First-principles data

We ran ωB97M-V/SMD//B3LYP-D4 on the intermediate in the aqueous cleavage of the Mo-N bond of MoO2(OH)-NHMoO2OH (a cluster model of the oxidised surface of a nitride of Mo) by HF2⁻ (3 further explicit waters, etchant at 1 mol/L, a path on which the metal first binds the new group; at this point: with the bond whole and a new group other than water on the metal) and found that its Mo-N WBO (bond to leaving group) is 0.40, its q<sub>IAO</sub>(central Mo) is 1.90 e, its leaving N atom charge (IAO) is -0.95 e and its Mo–F Wiberg index for the newly created bond is 0.40.